Simulation summary

Within r²SCAN, Ag$_{3}$BiO$_{4}$ (P$\bar{4}$3n, cubic) (remark: metallic, and in good metals electrons carry most of the heat) is found to have a bulk over shear modulus of 10.8, a longitudinal sound speed of 3.88 km/s, a transverse sound speed of 1.11 km/s, a mean sound speed of 1.27 km/s, a Debye temperature of 155 K and a minimum lattice thermal conductivity of 0.57 W/(m K). NaCl-type RhH was studied in r²SCAN, where its reflectance (450 nm) equals 49 %, its reflectance (550 nm) equals 67 %, its reflectance (633 nm) equals 68 % and its reflectance (650 nm) equals 68 %. Within r2SCAN+rVV10, Ga2SnI8 (C2/m) is found to have an electrons per atom (filled shells, I 5p) of 5.2 and a band centre from the valence band top (filled shells, I 5p) of -1.86 eV. Within r²SCAN, NiPd$_{3}$Cu$_{6}$ (P2$_{1}$/m, monoclinic) is found to have a volume of 12 Å³/atom. Sc$_{2}$SbTe (R$\bar{3}$m, rhombohedral) was studied in r2SCAN+rVV10, where its resistivity times mean free path along worst axis equals 18.5 ×10⁻¹⁶ Ω m². ordered Sr$_{0.5}$Ca$_{0.5}$Ni (Amm2, orthorhombic) was studied in r²SCAN, where its volume equals 24 Å³/atom. Co$_{2}$Ir (Cm, monoclinic) was studied in r²SCAN, where its states at the Fermi level per eV per atom of its element (Co 3d) equals 0.78 and its states at the Fermi level per eV per atom of its element (Ir 5d) equals 0.60. Within r²SCAN, Ba$_{4}$Ag$_{3}$In (Pmm2, orthorhombic) (remark: metallic, and in good metals electrons carry most of the heat) is found to have a bulk over shear modulus of 2.33, a longitudinal sound speed of 2.55 km/s, a transverse sound speed of 1.33 km/s, a mean sound speed of 1.49 km/s, a Debye temperature of 133 K and a minimum lattice thermal conductivity of 0.26 W/(m K).